DFT (PBEsol) gives LuAlCO (space group P63mc) a C13 of 104.2 GPa, a C33 of 316.0 GPa, a C44 of 109.5 GPa, a polycrystalline Poisson's ratio ν (Hill average) of 0.228, a v_L (polycrystal) of 6.518 km/s and a speed of sound (shear waves, polycrystal) of 3.867 km/s.
r2SCAN meta-GGA predicts that Li3PTeSe3 (space group Cm) (+0.75% biaxial strain in the (100) plane) has a cell length a of 8.619 angstrom, a b-axis lattice constant of 8.666 angstrom, a lattice constant c of 6.782 angstrom, a volumetric mass density of 3.482 g/cm³, a mean distance to the closest neighbouring atom of 2.376 angstrom and a shortest Te–neighbor distance in the first coordination shell of 2.462 angstrom.